amorphous form of Ga2O3, Ga atom (neighbours O at 1.86, 1.87 and 1.88 Å; H at 1.62 Å; nearest metal Ga at 3.03 Å; 1.62 Å from the defect) at an O vacancy holding two H (charge +2; as one H on metal and a hydroxyl; the missing O was bonded to 3 Ga; nearest metals Ga at 1.7 Å, Ga at 2.1 Å, Ga at 2.9 Å, Ga at 3.3 Å and Ga at 3.4 Å); r2SCAN ΔSCF (remark: not checked against measurements; a learned potential made the glass; without the cell's charged background, about 0.2 eV higher per unit of positive charge); Ga 2p chemical shift in binding energy, referenced to the average of all Ga sites in the defect-free film 0.53 eV